Simulation summary

Q: What does LDA give for the (11-20) face of N1 Sn1 Y2 in P6_3/mmc, no. 194 (8.7 Å film)?
A: The vacuum work function is 3.1 eV.

Q: What does HSE06 give for B substituting for Si (site 2 of 3) in Si7CGe6 in R3 (1 in 14)?
A: The theoretical width of the largest electronic gap close to EF is 0.866 eV and the theoretical occupied-unoccupied gap is 0.000 eV.

Task: estimate the PBEsol+DMFT result for lithium trivanadate in P2_1/m, no. 11.
Answer: largest long-lived d-shell local moment in the paramagnetic state 0.043 Bohr magnetons and largest instantaneous d-electron local moment 1.468 Bohr magnetons

Q: What does BEEF-vdW give for YNi4As2 in P42/mnm?
A: The density of states within about 0.4 eV of the Fermi energy is 0.760 states/eV per atom.

Task: estimate the LDA result for the (100) surface of Ta8Pd in I4/mmm (14.4 Å film).
Answer: theoretical VBM–CBM gap 0.0 eV

Task: estimate the HSE12 result for a (100) film of ScHfSn (about 8 Å thick ({110} on the underlying tetragonal axes)).
Answer: theoretical VBM–CBM gap 0.0 eV

Q: What does LDA give for zirconium tritelluride in P2_1/m, no. 11?
A: The density of states within about 0.4 eV of the Fermi energy is 0.329 states/eV per atom.

Q: What does PBEsol give for B3 O15 P3 Pb2 Sr1 in C2, no. 5?
A: The cell volume per atom is 12 Å³/atom.

Task: estimate the HSE06 result for the (010) face of Ni1 Pt2 Si3 Ti3 in Imm2, no. 44 (12.2 Å film).
Answer: E_vac − E_CBM 3.9 eV

Q: What does r²SCAN give for the point defect Nb_W in O4 V1 W1 in P-42_1m, no. 113 (25% Nb)?
A: The a-axis lattice constant is 4.674 Å, the lattice parameter c is 5.980 Å, the mean distance between the dopant and its 6 nearest neighbours is 2.001 Å and the ΔV_atom/V_atom is 5.265 %.

Q: What does MS0 give for the point defect La_Y in Bi1 Cu2 O2 Se2 Y1 in P4mm, no. 99 (1 in 4)?
A: The theoretical width of the largest electronic gap close to EF is 0.536 eV and the theoretical occupied-unoccupied gap is 0.536 eV.

Q: What does HISS give for the point defect Cd_Fe in Fe1 S4 Sc2 in I4_1/amd, no. 141 (1 in 4)?
A: The M_tot per cell is 12 Bohr magnetons and the maximum spin magnetic moment on a single atom is 3.541 Bohr magnetons.